Simulation summary

Formula & Case & Method & Remark & Migration barrier (within the (0 0 1) plane) [eV] \\
\hline
wurtzite AlN & Cl hopping between interstitial positions, q=-1 & RPA+ on HSE06's orbitals & r2SCAN's barrier changed by +0.32 eV from the smaller supercell to the larger, so it may not be converged in the cell's size; r2SCAN's value in the smaller cell, where this and the later corrections are taken, differs from the larger cell's by 0.33 eV; this method missed its lab check & 1.22 \\
4H-SiC & diffusion of the N$_{Si}$-V$_{Si}$ complex, q=-2, unpaired electrons: 1 & HSE & this method missed its lab check & 6.17 \\